DFT results

At the DFT-r2SCAN level, GaBAl6N4As4 (P1) shows an average B nearest-neighbor distance of 1.589 angstrom.